Relaxed structures from a DFT study of SiHI2 adsorbed on Si-terminated C54-TiSi2(111) precovered with 1.7 C6H6 per nm²

They can include metastable forms and reference structures, such as a clean host or a free molecule. Learned potentials proposed many of the starting structures, and made any amorphous part.

A slab (C18H19I2Si65Ti32), relaxed in rev-vdW-DF2 with the first 40 atoms held:
136
Lattice="13.9682 0 0 -5.9337 13.0041 0 0 0 25" pbc="T T F"
Si 10.981 0.555 6
Si 1.509 2.181 6
Si 6.006 3.806 6
Si 10.502 5.432 6
Si 1.03 7.057 6
Si 5.526 8.683 6
Si -3.946 10.308 6
Si 0.551 11.934 6
Si 8.08 1.548 6.934
Si -1.392 3.174 6.934
Si 3.104 4.799 6.934
Si 7.601 6.425 6.934
Si -1.871 8.05 6.934
Si 2.625 9.676 6.934
Si 7.122 11.301 6.934
Si -2.35 12.927 6.934
Ti 13.449 0.798 7.256
Ti 3.977 2.423 7.256
Ti 8.473 4.049 7.256
Ti -0.999 5.674 7.256
Ti 3.498 7.3 7.256
Ti 7.994 8.925 7.256
Ti -1.478 10.551 7.256
Ti 3.019 12.176 7.256
Ti 6.051 0.165 8.19
Ti 10.548 1.791 8.19
Ti 1.076 3.416 8.19
Ti 5.572 5.042 8.19
Ti 10.068 6.667 8.19
Ti 0.597 8.293 8.19
Ti 5.093 9.918 8.19
Ti -4.379 11.544 8.19
Si 1.948 1.04 8.512
Si 6.445 2.666 8.512
Si 10.941 4.291 8.512
Si 1.469 5.917 8.512
Si 5.965 7.542 8.512
Si -3.506 9.168 8.512
Si 0.99 10.793 8.512
Si 5.486 12.419 8.512
Si 7.548 10.224 9.436
Si 8.502 0.456 9.456
Si 12.999 2.084 9.455
Si 3.53 3.706 9.458
Si 8.027 5.329 9.458
Si -1.445 6.955 9.452
Si 3.046 8.581 9.456
Si -1.922 11.837 9.456
Si 4.339 1.298 9.735
Si 8.837 2.92 9.742
Si -0.635 4.545 9.739
Si 3.853 6.172 9.736
Si 8.353 7.794 9.739
Si -1.123 9.421 9.73
Si 3.378 11.048 9.736
Si 7.878 12.679 9.729
Si 10.908 0.668 10.543
Si 1.433 2.293 10.527
Si 5.936 3.908 10.533
Si 10.441 5.54 10.535
Si 0.955 7.168 10.547
Si 5.472 8.795 10.538
Si -4.022 10.431 10.547
Si 0.483 12.047 10.547
Ti 6.819 1.531 11.148
Ti 11.315 3.155 11.148
Ti 1.838 4.777 11.132
Ti 6.329 6.392 11.122
Ti -3.131 8.031 11.13
Ti 1.361 9.658 11.138
Ti 5.861 11.283 11.134
Ti -3.616 12.915 11.128
Ti 13.36 0.93 11.891
Ti 3.889 2.552 11.909
Ti 8.402 4.183 11.908
Ti -1.081 5.811 11.894
Ti 3.412 7.429 11.909
Ti 7.918 9.051 11.933
Ti -1.566 10.68 11.894
Ti 2.931 12.309 11.902
Si 4.706 0.207 12.248
Si 8.272 11.592 12.243
Si 9.201 1.833 12.26
Si -0.287 3.469 12.287
Si 4.205 5.093 12.269
Si 8.691 6.722 12.287
Si -0.756 8.342 12.257
Si 3.75 9.973 12.255
Si 11.076 0.423 12.901
Si 1.585 2.084 12.886
Si 6.094 3.722 12.883
Si 10.586 5.361 12.905
Si 1.119 6.935 12.904
Si 5.598 8.566 12.885
Si -3.838 10.129 12.935
Si 0.635 11.814 12.915
Si 7.884 8.651 14.455
H 7.316 7.491 15.233
H 2.271 8.564 15.32
H 4.315 0.072 15.492
H -0.201 8.811 15.549
C 3.537 0.814 15.68
H 10.371 1.114 15.716
H 7.954 1.7 15.732
H 4.924 2.47 15.726
I -3.699 8.684 15.663
C 1.846 9.499 15.692
H -4.002 12.365 15.68
C 2.203 0.415 15.78
C 3.878 2.164 15.806
C 10.063 2.156 15.831
C 8.705 2.485 15.849
C 0.462 9.637 15.818
I 6.878 10.613 15.802
H 12.089 2.898 15.917
H 3.772 10.446 15.942
C 1.208 1.372 15.999
C 2.885 3.12 16.032
C 11.028 3.157 15.953
C 8.313 3.815 16.02
H 7.253 4.076 16.048
C 2.69 10.556 16.037
H 0.164 1.057 16.072
C 1.549 2.724 16.127
H 3.149 4.175 16.123
C 10.635 4.488 16.115
C 9.276 4.814 16.161
H 11.385 5.275 16.22
H 0.77 3.471 16.297
H 8.972 5.854 16.299
C -0.079 10.834 16.294
H -1.162 10.932 16.404
C 2.149 11.751 16.517
C 0.765 11.891 16.646
H 2.809 12.569 16.809
H 0.344 12.819 17.039

A slab (C18H19I2Si65Ti32), relaxed in rev-vdW-DF2 with the first 40 atoms held:
136
Lattice="13.9682 0 0 -5.9337 13.0041 0 0 0 25" pbc="T T F"
Si 10.981 0.555 6
Si 1.509 2.181 6
Si 6.006 3.806 6
Si 10.502 5.432 6
Si 1.03 7.057 6
Si 5.526 8.683 6
Si -3.946 10.308 6
Si 0.551 11.934 6
Si 8.08 1.548 6.934
Si -1.392 3.174 6.934
Si 3.104 4.799 6.934
Si 7.601 6.425 6.934
Si -1.871 8.05 6.934
Si 2.625 9.676 6.934
Si 7.122 11.301 6.934
Si -2.35 12.927 6.934
Ti 13.449 0.798 7.256
Ti 3.977 2.423 7.256
Ti 8.473 4.049 7.256
Ti -0.999 5.674 7.256
Ti 3.498 7.3 7.256
Ti 7.994 8.925 7.256
Ti -1.478 10.551 7.256
Ti 3.019 12.176 7.256
Ti 6.051 0.165 8.19
Ti 10.548 1.791 8.19
Ti 1.076 3.416 8.19
Ti 5.572 5.042 8.19
Ti 10.068 6.667 8.19
Ti 0.597 8.293 8.19
Ti 5.093 9.918 8.19
Ti -4.379 11.544 8.19
Si 1.948 1.04 8.512
Si 6.445 2.666 8.512
Si 10.941 4.291 8.512
Si 1.469 5.917 8.512
Si 5.965 7.542 8.512
Si -3.506 9.168 8.512
Si 0.99 10.793 8.512
Si 5.486 12.419 8.512
Si 7.546 10.226 9.438
Si 8.504 0.455 9.456
Si 13.002 2.081 9.456
Si 3.529 3.708 9.458
Si 8.026 5.33 9.454
Si -1.444 6.955 9.45
Si 3.045 8.583 9.455
Si -1.922 11.836 9.458
Si 4.337 1.298 9.736
Si 8.836 2.919 9.74
Si -0.636 4.543 9.735
Si 3.85 6.174 9.733
Si 8.348 7.798 9.732
Si -1.119 9.421 9.734
Si 3.38 11.049 9.741
Si 7.88 12.68 9.733
Si 10.908 0.666 10.54
Si 1.439 2.298 10.54
Si 5.938 3.907 10.545
Si 10.446 5.531 10.535
Si 0.948 7.17 10.531
Si 5.464 8.799 10.529
Si 0.488 12.045 10.548
Si -4.016 10.428 10.551
Ti 6.821 1.53 11.143
Ti 11.319 3.15 11.146
Ti 1.838 4.785 11.138
Ti 6.325 6.396 11.109
Ti -3.129 8.026 11.121
Ti 1.36 9.652 11.136
Ti -3.613 12.916 11.134
Ti 5.862 11.282 11.152
Ti 13.364 0.927 11.897
Ti 3.893 2.555 11.908
Ti 8.396 4.188 11.899
Ti -1.077 5.809 11.887
Ti 3.412 7.436 11.91
Ti 7.92 9.048 11.935
Ti -1.563 10.68 11.898
Ti 2.934 12.319 11.905
Si 4.705 0.211 12.249
Si 8.273 11.589 12.249
Si 9.198 1.842 12.272
Si -0.274 3.467 12.285
Si 4.216 5.094 12.256
Si 8.691 6.72 12.251
Si -0.766 8.344 12.277
Si 3.741 9.982 12.271
Si 11.073 0.46 12.908
Si 1.598 2.066 12.904
Si 6.101 3.719 12.904
Si 10.59 5.383 12.901
Si 1.113 6.961 12.893
Si 5.6 8.597 12.873
Si -3.838 10.127 12.935
Si 0.637 11.812 12.909
Si 7.891 8.414 14.423
H 7.322 7.17 15.057
H 9.218 3.712 15.505
H -2.089 11.69 15.464
H 5.35 0.663 15.637
I -3.742 8.392 15.649
H 7.273 2.177 15.668
C 9.378 2.65 15.705
C -2.504 12.678 15.677
C 4.274 0.783 15.777
C 8.285 1.786 15.802
H 11.53 2.831 15.777
C 2.78 8.674 15.838
H 0.849 9.647 15.833
H 3.345 9.605 15.752
H -4.541 11.962 15.774
C -3.88 12.829 15.847
C 10.675 2.156 15.865
H 4.557 7.447 15.869
C 3.465 7.456 15.894
C 1.386 8.696 15.883
I 6.732 10.168 15.938
H 3.289 5.308 16.023
C 1.357 6.279 16.029
C 2.752 6.259 15.99
H -0.421 7.513 16.008
C 0.671 7.499 15.978
C 8.486 0.429 16.065
C 10.876 0.797 16.122
C 1.521 1.088 16.12
C 3.743 2.045 16.058
H 4.406 2.909 16.144
H 0.793 5.345 16.095
H 1.698 12.757 16.149
H 11.887 0.404 16.248
C 2.366 2.196 16.232
C 3.847 12.939 16.227
H 0.444 1.206 16.259
H 4.009 11.879 16.434
H 1.948 3.179 16.459

A slab (C18H19I2Si65Ti32), relaxed in rev-vdW-DF2 with the first 40 atoms held:
136
Lattice="13.9682 0 0 -5.9337 13.0041 0 0 0 25" pbc="T T F"
Si 10.981 0.555 6
Si 1.509 2.181 6
Si 6.006 3.806 6
Si 10.502 5.432 6
Si 1.03 7.057 6
Si 5.526 8.683 6
Si -3.946 10.308 6
Si 0.551 11.934 6
Si 8.08 1.548 6.934
Si -1.392 3.174 6.934
Si 3.104 4.799 6.934
Si 7.601 6.425 6.934
Si -1.871 8.05 6.934
Si 2.625 9.676 6.934
Si 7.122 11.301 6.934
Si -2.35 12.927 6.934
Ti 13.449 0.798 7.256
Ti 3.977 2.423 7.256
Ti 8.473 4.049 7.256
Ti -0.999 5.674 7.256
Ti 3.498 7.3 7.256
Ti 7.994 8.925 7.256
Ti -1.478 10.551 7.256
Ti 3.019 12.176 7.256
Ti 6.051 0.165 8.19
Ti 10.548 1.791 8.19
Ti 1.076 3.416 8.19
Ti 5.572 5.042 8.19
Ti 10.068 6.667 8.19
Ti 0.597 8.293 8.19
Ti 5.093 9.918 8.19
Ti -4.379 11.544 8.19
Si 1.948 1.04 8.512
Si 6.445 2.666 8.512
Si 10.941 4.291 8.512
Si 1.469 5.917 8.512
Si 5.965 7.542 8.512
Si -3.506 9.168 8.512
Si 0.99 10.793 8.512
Si 5.486 12.419 8.512
Si 7.547 10.224 9.435
Si 8.503 0.456 9.457
Si 13 2.083 9.455
Si 3.529 3.707 9.457
Si 8.027 5.33 9.457
Si -1.447 6.955 9.453
Si 3.046 8.581 9.456
Si -1.922 11.836 9.456
Si 4.337 1.299 9.732
Si 8.837 2.92 9.739
Si -0.635 4.545 9.739
Si 3.853 6.172 9.735
Si 8.353 7.794 9.739
Si -1.121 9.42 9.732
Si 3.379 11.047 9.738
Si 7.878 12.679 9.73
Si 10.91 0.668 10.547
Si 1.434 2.294 10.532
Si 5.935 3.909 10.529
Si 10.442 5.54 10.538
Si 0.952 7.168 10.543
Si 5.473 8.795 10.537
Si -4.023 10.431 10.549
Si 0.486 12.047 10.549
Ti 6.82 1.533 11.146
Ti 11.317 3.155 11.146
Ti 1.839 4.778 11.133
Ti 6.33 6.392 11.121
Ti -3.131 8.033 11.133
Ti 1.362 9.656 11.142
Ti 5.861 11.283 11.137
Ti -3.616 12.915 11.128
Ti 13.362 0.93 11.893
Ti 3.891 2.551 11.908
Ti 8.4 4.184 11.901
Ti -1.082 5.809 11.896
Ti 3.414 7.429 11.907
Ti 7.918 9.052 11.931
Ti -1.567 10.679 11.896
Ti 2.931 12.308 11.904
Si 4.711 0.204 12.238
Si 8.275 11.589 12.247
Si 9.204 1.835 12.256
Si -0.281 3.467 12.288
Si 4.206 5.092 12.268
Si 8.69 6.722 12.288
Si -0.758 8.343 12.268
Si 3.749 9.973 12.261
Si 11.077 0.422 12.908
Si 1.591 2.079 12.895
Si 6.097 3.722 12.878
Si 10.582 5.36 12.91
Si 1.12 6.941 12.898
Si 5.597 8.562 12.881
Si -3.838 10.128 12.943
Si 0.634 11.807 12.919
Si 7.863 8.646 14.45
H 7.332 7.462 15.216
H -2.69 12.252 15.445
H 5.092 0.92 15.476
H 1.632 8.168 15.518
C 3.03 0.301 15.646
H 9.46 1.145 15.563
C 4.064 1.24 15.659
I -3.724 8.758 15.672
H 3.728 9.495 15.73
H 7.209 2.171 15.774
C 9.368 2.215 15.762
H 11.501 2.555 15.777
C 1.583 9.224 15.795
I 6.777 10.553 15.809
C 1.714 0.708 15.869
C 3.783 2.588 15.903
C 8.101 2.792 15.885
C 10.511 3.006 15.889
H 4.592 3.322 15.916
H -0.574 9.246 15.935
C 2.76 9.965 15.912
H -5.028 12.977 15.853
C 0.347 9.827 16.032
C 1.433 2.059 16.111
C 2.468 2.998 16.132
C 7.977 4.158 16.149
C 10.387 4.373 16.149
H 0.404 2.377 16.289
H 2.248 4.051 16.319
H 6.989 4.612 16.25
C 9.12 4.946 16.288
H 11.279 4.996 16.258
C 2.702 11.31 16.281
C 0.289 11.172 16.407
H 3.628 11.88 16.387
H 9.026 6.013 16.499
C 1.468 11.913 16.534
H -0.676 11.635 16.62
H 1.424 12.958 16.849

A slab (C18H19I2Si65Ti32), relaxed in rev-vdW-DF2 with the first 40 atoms held:
136
Lattice="13.9682 0 0 -5.9337 13.0041 0 0 0 25" pbc="T T F"
Si 10.981 0.555 6
Si 1.509 2.181 6
Si 6.006 3.806 6
Si 10.502 5.432 6
Si 1.03 7.057 6
Si 5.526 8.683 6
Si -3.946 10.308 6
Si 0.551 11.934 6
Si 8.08 1.548 6.934
Si -1.392 3.174 6.934
Si 3.104 4.799 6.934
Si 7.601 6.425 6.934
Si -1.871 8.05 6.934
Si 2.625 9.676 6.934
Si 7.122 11.301 6.934
Si -2.35 12.927 6.934
Ti 13.449 0.798 7.256
Ti 3.977 2.423 7.256
Ti 8.473 4.049 7.256
Ti -0.999 5.674 7.256
Ti 3.498 7.3 7.256
Ti 7.994 8.925 7.256
Ti -1.478 10.551 7.256
Ti 3.019 12.176 7.256
Ti 6.051 0.165 8.19
Ti 10.548 1.791 8.19
Ti 1.076 3.416 8.19
Ti 5.572 5.042 8.19
Ti 10.068 6.667 8.19
Ti 0.597 8.293 8.19
Ti 5.093 9.918 8.19
Ti -4.379 11.544 8.19
Si 1.948 1.04 8.512
Si 6.445 2.666 8.512
Si 10.941 4.291 8.512
Si 1.469 5.917 8.512
Si 5.965 7.542 8.512
Si -3.506 9.168 8.512
Si 0.99 10.793 8.512
Si 5.486 12.419 8.512
Si -1.445 6.955 9.45
Si 7.545 10.226 9.439
Si 8.504 0.455 9.456
Si 13.001 2.08 9.456
Si 3.529 3.708 9.459
Si 8.025 5.33 9.454
Si 3.044 8.583 9.454
Si -1.922 11.835 9.458
Si 4.338 1.297 9.737
Si 8.837 2.92 9.74
Si -0.636 4.542 9.735
Si 3.85 6.174 9.733
Si 8.347 7.799 9.732
Si -1.119 9.421 9.734
Si 3.38 11.049 9.741
Si 7.88 12.679 9.733
Si 10.907 0.666 10.539
Si 1.438 2.298 10.539
Si 5.938 3.907 10.545
Si 10.446 5.53 10.535
Si 0.948 7.171 10.53
Si 5.463 8.798 10.529
Si 0.487 12.045 10.546
Si -4.016 10.427 10.551
Ti 6.82 1.529 11.143
Ti 11.318 3.149 11.146
Ti 1.838 4.785 11.137
Ti 6.324 6.396 11.108
Ti -3.13 8.025 11.121
Ti 1.359 9.653 11.136
Ti -3.613 12.915 11.135
Ti 5.861 11.282 11.152
Ti 13.364 0.927 11.897
Ti 3.893 2.555 11.908
Ti 8.396 4.187 11.899
Ti -1.078 5.808 11.887
Ti 3.411 7.436 11.911
Ti 7.919 9.048 11.935
Ti -1.563 10.68 11.897
Ti 2.934 12.319 11.905
Si 8.691 6.72 12.248
Si 8.271 11.59 12.248
Si 4.703 0.212 12.254
Si 9.196 1.842 12.273
Si -0.275 3.466 12.284
Si 4.215 5.094 12.255
Si -0.767 8.343 12.277
Si 3.741 9.982 12.271
Si 11.072 0.462 12.907
Si 1.597 2.068 12.903
Si 6.101 3.721 12.904
Si 10.589 5.381 12.901
Si 1.111 6.958 12.891
Si 5.6 8.597 12.874
Si -3.84 10.13 12.932
Si 0.636 11.814 12.905
Si 7.894 8.392 14.42
H 7.316 7.145 15.034
H 9.157 3.661 15.524
H -2.076 11.637 15.502
H 7.219 2.114 15.637
H 5.303 0.654 15.682
C 9.32 2.596 15.707
I -3.75 8.35 15.658
C -2.522 12.616 15.696
C 4.221 0.746 15.799
C 8.23 1.725 15.776
H 11.47 2.784 15.811
H 4.531 7.239 15.84
C 2.832 8.571 15.842
H 3.452 9.468 15.771
H -4.54 11.843 15.766
C -3.905 12.729 15.839
C 10.617 2.105 15.873
C 3.442 7.314 15.874
C 1.441 8.677 15.896
H 0.963 9.659 15.864
I 6.725 10.128 15.95
C 8.434 0.365 16.016
H 3.137 5.179 15.968
C 2.659 6.161 15.955
C 1.267 6.264 16.003
C 0.656 7.523 15.975
H -0.433 7.603 16.009
C 10.822 0.742 16.108
C 1.455 0.975 16.086
C 3.65 1.994 16.055
H 4.286 2.878 16.141
H 0.649 5.364 16.058
H 1.647 12.689 16.079
H 11.833 0.35 16.239
H 0.372 1.063 16.202
C 2.266 2.109 16.2
C 3.795 12.877 16.183
H 1.815 3.082 16.407
H 3.961 11.814 16.368
